Ag2Ga4Sc3 (space group No. 12), (010) surface plane, film thickness 8.8 Å by DFT (r2SCAN) → γ_surf 1.33 J/m^2
CoInNiSb (space group No. 4), (100) surface plane, film thickness 14.6 Å by r2SCAN-L (remark: doubtful: it includes the strain energy of another functional's geometry) → γ_surf 0.43 J/m^2
GaRu4Y5 (space group No. 123), (110) surface plane, film thickness 9.6 Å by r2SCAN+SOC (remark: doubtful: it includes the strain energy of another functional's geometry) → γ_surf 1.57 J/m^2
SrPd2Al (space group Pmmn), (010) surface, 10.3 Å film by hybrid DFT (HSE06) (remark: doubtful: it includes the strain energy of another functional's geometry) → γ_surf 1.04 J/m^2
Pd5Te2 (space group No. 12), (100) surface plane, film thickness 12.4 Å by DFT (r2SCAN) (remark: doubtful: the cells may differ in a second way, such as a distortion that only some of them made, so their differences needn't come from the stated change) → γ_surf 1.03 J/m^2
SrPtAl2 (space group R-3m), (11-20) surface, 10.8 Å film by DFT (LDA) (remark: doubtful: it includes the strain energy of another functional's geometry) → γ_surf 1.31 J/m^2
LaY4 (space group No. 166), (0001) surface plane, film thickness 14.4 Å by r2SCAN+SOC (remark: doubtful: it includes the strain energy of another functional's geometry) → γ_surf 0.98 J/m^2
TiNbGe (space group P-62m), (10-10) surface, 17.8 Å film by BEEF-vdW (remark: doubtful: it includes the strain energy of another functional's geometry) → γ_surf 2.24 J/m^2
STeY2 (space group No. 160), (11-20) surface plane, film thickness 9.9 Å by hybrid DFT (HSE06) (remark: doubtful: it includes the strain energy of another functional's geometry) → γ_surf 1.01 J/m^2
NiP2Zr2 (space group No. 194), (11-20) surface plane, film thickness 3.7 Å by r2SCAN+rVV10 → γ_surf 2.12 J/m^2
CdGa2O6Sn (space group No. 15), (001) surface plane, film thickness 8.3 Å by DFT-PBEsol → γ_surf 1.09 J/m^2
Ge2Rh3Zr (space group No. 194), (10-10) surface plane, film thickness 3.7 Å by DFT-PBEsol → γ_surf 2.01 J/m^2
AuIn6Pd5 (space group No. 10), (001) surface plane, film thickness 7.0 Å by DFT (r2SCAN) (remark: doubtful: it includes the strain energy of another functional's geometry) → γ_surf 0.77 J/m^2
AlGaN5Sc3 (space group No. 44), (010) surface plane, film thickness 4.4 Å by DFT (r2SCAN) → γ_surf 1.07 J/m^2
Co2ErSi2 (space group No. 139), (100) surface plane, film thickness 7.6 Å by DFT-PBEsol → γ_surf 2.31 J/m^2
Ti2FeCoSb2 (space group R3m), (11-20) surface, 4.1 Å film by DFT (r2SCAN) (remark: doubtful) → γ_surf 1.59 J/m^2